1. MgSiN₂(11-20) surface (#156), film 7.8 angstroms in thickness: SevenNet-0 (machine-learned potential) γ_surf 0.95 J/m2
2. bcc Li, neutral Cᵢ, 54-site supercell, all Δμ = 0 relative to the elemental phases: PET-OMat-S (machine-learned potential) formation energy 1.48 eV
3. InGaSe₂ (indium gallium selenide) (#186), isolated sheet, 3L: PBE+D3(BJ) cleaving energy 0.31 J/m2
4. Ti₂AlGaO₆ (titanium aluminum gallium oxide) (#146): AM05 (remark: doubtful: it includes the strain energy of another functional's geometry) energy of mixing ΔE_mix (reference states: TiAlO₃ and TiGaO₃, both in space group R3c) 3.029 meV per atom
5. BaHfS₃ (barium hafnium sulfide) (#156), (11-20)-oriented surface, film 4.4 angstroms in thickness: DFT (PBE) electron affinity 2.57 eV
6. Y₂CH₂(11-20) surface (#164), film 5.4 angstroms in thickness: DFT (PBEsol) (remark: doubtful) WF 2.65 eV
7. Ti₂PbCaO₅S (#38): r2SCAN+rVV10 (remark: doubtful) hole conductivity effective mass (directional harmonic mean) 0.933 m0
8. TiAlN2 (P3m1), (11-20) surface, 9.5 Å film: DFT (PBEsol) WF 3.23 eV
9. GaAlSb₂ (gallium aluminum antimonide) (#156): PET-OMat-S (machine-learned potential) volume 30.1 Å³/atom
10. Ge₃Si₅ (#6): GW (G₀W₀@PBE) calculated energy band gap 0.99 eV
11. CdI2-type HfS₂, isolated sheet, 4L: rev-vdW-DF2 valence band maximum below the vacuum level 6.58 eV
12. HfSe₂ (hafnium selenide) (#14): DFT (PBEsol) minimum interatomic distance 2.605 Å